zircon (O₄SiZr), P(O)
functional: hybrid DFT (HSE06)
distance from the P atom to its nearest neighbour, O (charge +1): 1.74 Å
displacement of the P atom from the lattice site (charge +1): 0.74 Å
distance from the P atom to its nearest neighbour, Si (charge 0): 2.04 Å
displacement of the P atom from the lattice site (charge 0): 0.27 Å
distance from the P atom to its nearest neighbour, Si (charge -1): 2.01 Å
displacement of the P atom from the lattice site (charge -1): 0.47 Å